Calculated properties

crystal & space group & functional & net spin moment [μB/atom] \\
\hline
PdBa$_{2}$Si & R3m, No. 160 & r2SCAN+rVV10 & 0.00 \\
GaAlW3O12 & P213 & r²SCAN & 0.00 \\
YCsO$_{2}$ & P6$_{3}$/mmc, No. 194 & r²SCAN & 0.00 \\
RhAsSe & P2$_{1}$3, No. 198 & r²SCAN & 0.00 \\